Simulation summary

hexagonal NaLaNiCuAs2 in P-6m2, no. 187, 2/2 superlattice | GGA-PBEsol | energy of formation -0.6 eV/atom
monoclinic Ba2Mg2BiSbH2 in P21/m, no. 11, 2/2 superlattice | SOGGA | energy of formation -0.7 eV/atom
tetragonal Ba4CuAuAs2 in P4/nmm, no. 129, 2/2 superlattice | AM05 (remark: doubtful: it includes the strain energy of another functional's geometry) | energy of formation -0.7 eV/atom
tetragonal MnFeAl4 in P4/mmm, no. 123 | r2SCAN meta-GGA | computed band gap 0.0 eV
tetragonal HfBi2 in P4/nmm, no. 129 | PET-MAD-S 1.6 (machine-learned potential) | bulk modulus 82 GPa
monoclinic SnPtSSe3 in Cm, no. 8 | r2SCAN+D3(BJ) | mean electron mass 0.46 m_e
hexagonal TlSb2 in P6/mmm, no. 191 | r2SCAN meta-GGA | energy of formation 0.1 eV/atom
trigonal Pt2Ag in P-3m1, no. 164 | HSE06 hybrid DFT | density of states within about 0.4 eV of the Fermi level 0.639 states/eV per atom | shear modulus (Hill average) 60.31 GPa | Young's modulus (Hill average) 164.5 GPa | elastic constant C11 372.9 GPa | elastic constant C12 155.9 GPa | elastic constant C13 125.4 GPa
Mg2LiY in P4/mmm, 1 + 1 superlattice | HSE06 hybrid DFT | computed band gap 0.0 eV
Rh4CuAl3 in Pmmm | optB88-vdW (remark: doubtful: it includes the strain energy of another functional's geometry) | energy of formation -0.8 eV/atom
monoclinic Ba2HFI2 in P21/m, no. 11, 2/2 superlattice | PET-MAD-S 1.6 (machine-learned potential) | bulk modulus 27 GPa
monoclinic ZrTiS4 in C2/m, no. 12 | DFT-LDA | volume 19 Å³/atom